Computed values

AgGaH4O4 (P2/m), under an applied pressure of 2 GPa / PBE+D3(BJ) / distance from O to its farthest first-shell neighbor: 0.979 Å / (V − V_0)/V_0: -4.838 %